Calculated properties

Ti$_{3}$Ru$_{2}$Pt (110) [P4/mmm], film 8.8 angstroms in thickness by HSE06 => theoretical band-gap energy 0.00 eV
MgCrO$_{3}$ (0001) [R$\bar{3}$], film 9.1 angstroms in thickness by HSE06 (remark: doubtful) => theoretical band-gap energy 1.07 eV
Al$_{3}$PAs$_{2}$ [I$\bar{4}$m2] by PBEsol => theoretical band-gap energy 1.33 eV
Mo$_{2}$RhAl [P4/mmm] by PBEsol => theoretical band-gap energy 0.00 eV
Ba$_{2}$IrAl [R3m] by HSE06 => theoretical band-gap energy 0.00 eV
Mn$_{2}$Fe$_{2}$Co$_{3}$ (100) [Imm2], film 6.1 angstroms in thickness by r2SCAN => theoretical band-gap energy 0.00 eV
ZrNiSi$_{2}$ (001) [Cmcm], film 13.4 angstroms in thickness by SG4 => theoretical band-gap energy 0.00 eV
Ta$_{3}$W$_{4}$Mo$_{2}$ [P$\bar{3}$m1] by PBEsol+DMFT => theoretical band-gap energy 0.00 eV
BaSrTiRuO$_{6}$ [F$\bar{4}$3m] by r2SCAN+D3(BJ)-ATM => theoretical band-gap energy 0.00 eV
TiTaMoAl (110) [P4mm], film 11.5 angstroms in thickness by HSE06 => theoretical band-gap energy 0.00 eV
Zr4GeSi [P4/mcc], (101) surface, 8.3 Å film by HSE06 => theoretical band-gap energy 0.00 eV
Ta$_{4}$W, (100) slab, ~7 Å thick ({210} of the parent cubic lattice), outermost Ta replaced by Mo by HISS => theoretical band-gap energy 0.00 eV
LaNi3Zn2, (110) film, about 12 Å thick (on the ordered crystal's own axes), with Co for the outermost Ni by HSE12 => theoretical band-gap energy 0.00 eV
Ni$_{3}$Si$_{4}$ (010) [C2/m], film 3.6 angstroms in thickness by HSE06 => theoretical band-gap energy 0.00 eV
SnAt$_{2}$ [P6$_{3}$mc], nanosheet, 1L by PBEsol => theoretical band-gap energy 1.49 eV
Au$_{3}$AgSn$_{2}$ [Cmcm] by HSE12s => theoretical band-gap energy 0.00 eV